Q: What does PBE give for NbO8V3 (#8) (moments aligned ferromagnetically)?
A: The N(E) within ~0.4 eV of E_F is 0.417 states/eV per atom, the spin polarization P close to the Fermi level is 90.55 % and the max. atomic spin moment m_s is 1.019 μB.

Task: estimate the PBEsol result for N7Ti6Zr (#12) ((001)-plane biaxial strain: -1.5%).
Answer: N(E) within ~0.4 eV of E_F 0.393 states/eV per atom, E_strain 9.031 meV per atom and direction-averaged in-plane stress σ_ip (positive for tension) -9.827 GPa

Task: estimate the PBEsol result for CrCoSn2 (P2/m).
Answer: N(E) within ~0.4 eV of E_F 0.839 states/eV per atom, spin polarization P close to the Fermi level -5.13 % and max. atomic spin moment m_s 2.538 μB

Q: What does PBEsol give for γ′-CFe4 (nonmagnetic calculation)?
A: The N(E) within ~0.4 eV of E_F is 2.016 states/eV per atom.

Task: estimate the PBEsol result for ordered Si0.5Ge2.5Sb4 (#6) (remark: doubtful).
Answer: N(E) within ~0.4 eV of E_F 0.385 states/eV per atom

Q: What does r²SCAN+D3(BJ) give for NbW3S8 (Cm) (-2% uniaxial strain along [010])?
A: The N(E) within ~0.4 eV of E_F is 0.292 states/eV per atom, the E_strain is 5.508 meV per atom and the tension-positive uniaxial stress is -4.755 GPa.

Q: What does AM05 give for PPd3 (#62)?
A: The N(E) within ~0.4 eV of E_F is 0.383 states/eV per atom.

Task: estimate the LDA (VWN) result for CN2Ti2V (#12) (C2/m ordered phase).
Answer: N(E) within ~0.4 eV of E_F 0.435 states/eV per atom